Simulation summary

- L12 Ir3V, Mn_Ir defect, 1 in 24: vdW-DF-cx electronic density of states near the Fermi level (within about 0.4 eV) 0.654 states/eV per atom, spin polarization near the Fermi level -6.04 %, cell spin magnetic moment 1.452 Bohr magnetons, maximum local spin moment 1.764 Bohr magnetons